## CuO in Pbcm
r²SCAN+U results
density: 6.52 g/cm³
energy above competing phases: 29 meV/atom
experimental value: CuO (C2/c): density 6.48 g/cm³